First-principles data

An O atom (of a hydroxyl; neighbours In at 2.09 Å (which has 5 O), In at 2.18 Å (5 O); H at 0.968 Å; 0.97 Å from the defect) at interstitial H (charge +1; as a hydroxyl; nearest metals In at 2.5 Å, In at 2.6 Å, Ga at 2.9 Å, In at 3.2 Å and In at 3.5 Å) in low-density a-InGaZnO<sub>4</sub> (ρ = 5.53 g/cm³) was studied in HSE06 on r2SCAN geometries (remark: such values missed their lab check; a learned potential made the glass; the sign means little, as η is near 1), where its nuclear quadrupole coupling constant C_Q of ¹⁷O equals -6.68 MHz and its EFG tensor asymmetry equals 0.99.
Within DFT (r2SCAN), Fe<sub>Ti</sub> in rutile titania in P4<sub>2</sub>/mnm, tetragonal (net spin 5 μB at charge -1 and 4 μB at charge -2) (remark: depends on the cell's size; from an extrapolated curve; such barriers missed their lab check, and real ones can be far lower) is found to have a classical electron capture barrier at charge -1 from the configuration coordinate diagram of 0.03 eV and a Marcus barrier for electron capture in charge state -1 of 0.04 eV.
The Cd<sub>Ga</sub>–B<sub>Ga</sub> pair in hexagonal gallium(III) nitride (in its lowest form at each charge) was studied in hybrid DFT (HSE06) (remark: not checked against measurements), where its CTL (0/-1) referenced to the valence band edge, cell volume changed hydrostatically by -1.5% equals 0.633 eV, its CTL (0/-1) referenced to the valence band edge, cell volume changed hydrostatically by +1.5% equals 0.652 eV, its thermodynamic transition level ε(0/-1) relative to the valence band maximum under -2% biaxial strain in the (001) plane equals 0.595 eV, its thermodynamic transition level ε(0/-1) relative to the valence band maximum under +2% biaxial strain in the (001) plane equals 0.571 eV, its Fermi level above E<sub>V</sub> at which the stable charge state changes between 0 and -1, for the lowest-energy defect orientation at -1% strain under uniaxial stress along [100] equals 0.612 eV and its Fermi level above E<sub>V</sub> at which the stable charge state changes between 0 and -1, for the lowest-energy defect orientation at +1% strain under uniaxial stress along [100] equals 0.612 eV.
Within DFT (PBEsol), rhodium segregated at the Cu(111)∥Ru(0001) coincidence interface (one solute atom per 0.72 nm², matched at 13:12 surface cells, rotated by 16.1°, Ru strained by -2.7% and -2.7%) (remark: not checked against measurements; an idealized interface, with no sites tried inside the Ru) is found to have a ΔE<sub>seg</sub> for the most stable segregation site, bulk Cu substitutional reference (negative = attractive) of -0.08 eV.
a Ge vacancy near the GeO<sub>2</sub>/Ge(001) interface (3.5 Å into the Ge from interface 1, at a site bonded to 4 Ge) was studied in hybrid DFT (HSE06) (remark: one site in one model), where its integrated spin density in charge state -4 equals 0.00 Bohr magnetons and its d<sub>min</sub>(Ge–Ge) across the vacancy, q = -4 equals 3.26 Å.
SiMe3Cl adsorbed on Si(100)-(2×1), with one Br on each dimer atom (coverage 0.85 per nm², intact) was studied in r2SCAN+rVV10, where its minimum nonbonded Cl(ads)···Br(surf) distance equals 3.54 Å.
Within harmonic transition-state theory on rev-vdW-DF2, the reaction Rh(C2H4)2(Cp)* → Rh(C2H4)2* + (Cp)* on Rh(211) precovered with 11.2 H per nm² (1.78 nm² cell) (remark: this method missed its lab check on clean surfaces' barriers; an adsorbate's ring lies on the surface, and has nearly left its metal; an adsorbed state may be short-lived; no saddle, as the path falls straight to the products; may be too fast, as any rise to the separated fragments isn't counted) is found to have a 200 °C forward rate constant, log10(k/s⁻¹) of 11.8, a 300 °C forward rate constant, log10(k/s⁻¹) of 12.1 and a 400 °C forward rate constant, log10(k/s⁻¹) of 12.3.
Within harmonic transition-state theory on rev-vdW-DF2, Ta(CH<sub>3</sub>)<sub>3</sub>Cl<sub>2</sub>* dissociation to Ta(CH<sub>3</sub>)<sub>2</sub>Cl<sub>2</sub>* and CH<sub>3</sub>* on the Si-terminated TaSi<sub>2</sub>(10-12) surface at a precoverage of 7.9 Cl nm⁻² (1.53 nm² cell) (remark: this method missed its lab check on clean surfaces' barriers; the surface itself rearranges; counts from the reactant's rearranged layer; the top may be too high, as its layer is in a higher form than the reactant's; may include a further rebuilding of the surface; DFT didn't follow the whole path; may be too fast, as any rise to the separated fragments isn't counted) is found to have a log10 of the reactive sticking coefficient at 300 °C, neglecting site blocking by the layer of -10.9.
Within B3LYP-D4/C-PCM, the SiH<sub>2</sub>(GeH<sub>3</sub>)-OH cluster model of SiGe in the second intermediate state of silicon–oxygen bond scission by HF<sub>2</sub>⁻ in water (3 further explicit waters, etchant at 1 mol/L, associative path; at this point: adduct) is found to have a Si(central)–O(leaving) bond length of 2.046 Å, an interatomic distance between Si and F in the new bond of 1.729 Å and a bond angle between the newly attached and departing groups of 175 °.
Within PBEsol on HSE06 geometries, Ti on Ga's site in zinc-blende GaP in F-43m (charge 0, spin 1/2, about D2 symmetry, nucleus: Ti with 4 P at 2.42 to 2.43 Å, part of the defect and with the most spin) (remark: not checked against measurements; another electronic state than HSE06's) is found to have a ⁴⁷Ti quadrupolar coupling constant of -10.8 MHz.
Within DFT (PBEsol), wurtzite GaN alloyed with Zn and Ti at 8.33% and 8.33% of the cation sites, respectively ((0001) film at +2% biaxial strain, one quasi-random Ga40Zn4Ti4N48 cell, lowest unconstrained path found for polarization reversal in 48 formula units) (remark: not checked against measurements) is found to have a polarization reversal barrier of 88.7 meV per formula unit.
the reaction Hf(MeCp)2(NH2)* → Hf(MeCp)2* + NH2* on Hf/N-terminated HfN(100) was studied in RPBE//rev-vdW-DF2 (remark: this method puts whole depositions too far uphill), where its reaction energy E<sub>rxn</sub>, non-interacting separate adsorbates equals 0.22 eV.